Calculated properties

InAlF4 (C2/c), holes; HSE06 + spin-orbit coupling; highest power factor over relaxation time (300 K): 9.6 ×10¹⁰ W/(m K² s); highest power factor over relaxation time (600 K): 18 ×10¹⁰ W/(m K² s); highest power factor over relaxation time (900 K): 26 ×10¹⁰ W/(m K² s)
MgZnS2 (Pmc21), holes; r2SCAN + spin-orbit coupling; Seebeck coefficient at 300 K (doping 1e+18 per cm³): 622 μV/K; Seebeck coefficient at 300 K (doping 1e+19 per cm³): 425 μV/K; Seebeck coefficient at 300 K (doping 1e+20 per cm³): 238 μV/K; Seebeck coefficient at 300 K (doping 1e+21 per cm³): 94 μV/K